First-principles data

Compound & Symmetry & System & Theory & Result & observed \\
\hline
ordered Ba$_{0.5}$Sr$_{0.5}$O$_2$ & C2/m, #12 & - & SevenNet-0 (machine-learned potential) & formation energy -1.89 eV per atom & - \\
CuAlTe$_2$ (copper aluminum telluride) & I$\bar{4}$2d, #122 & (001)-plane biaxial strain: +1.5% & HSE06 & volume 28.0 Å³ per atom & - \\
C$_4$Cl$_3$CoO$_4$Ge & R3, #146 & 1.5 GPa & HSE06+D3(BJ) & calculated band gap 4.60 eV & - \\
La-Ti-Nb-Bi compound La$_6$TiNbBi$_{10}$ & P$\bar{3}$1m, #162 & (0001)-plane biaxial strain: +1% & WC & density of states within about 0.4 eV of the Fermi level 0.616 states/eV per atom & - \\
Zr-Ru-Pt compound Zr$_3$Ru$_2$Pt & P4/mmm, #123 & - & r2SCAN & volume 17.8 Å³ per atom & - \\
In$_4$BiSe$_3$ (indium bismuth selenide) & I4/mmm, #139 & cell parameters taken from In$_4$BiTe$_3$ & LDA & density of states within about 0.2 eV of the Fermi level 0.456 states/eV per atom & - \\
Ce-La-Cd-Pb compound CeLaCd$_3$Pb$_3$ & P$\bar{4}$m2, #115 & (100)-plane biaxial strain: -2.4% & r2SCAN & density of states within about 0.2 eV of the Fermi level 0.998 states/eV per atom; energy relative to the unstrained cell 9.368 meV/atom; mean in-plane stress, positive in tension -2.334 GPa & - \\
Cu$_2$ZnSnS$_4$ (copper zinc tin sulfide) & Ama2, #40 & - & r2SCAN & density 4.601 g/cm³; mean distance to the nearest neighbour 2.313 Å; lattice constant a 7.662 Å; lattice constant b 7.644 Å; lattice constant c 10.83 Å; mean distance from the Sn site to its 4 nearest neighbours 2.443 Å & Cu2ZnSnS4 (tetragonal): density 4.55 g/cm³ (calculated from X-ray cell) \\
MgGaF5 & C2/c & -2.4% biaxial strain in the (100) plane & evGW0@r²SCAN & calculated smallest direct gap 10.78 eV & - \\
CuP$_2$CrSe$_6$ & C2, #5 & - & HSE06 & largest spin moment on one atom 3.140 μB & - \\
CSe$_2$ & Pa$\bar{3}$, #205 & 2 GPa & HSEsol & calculated band gap 2.72 eV & - \\
Li$_2$SiWO$_6$ & R$\bar{3}$, #148 & R$\bar{3}$-type order, 100% pairs of dissimilar atoms & r2SCAN & hole mass (harmonic mean over directions) 2.627 m_e; energy relative to the R3 order 4.687 meV/atom & - \\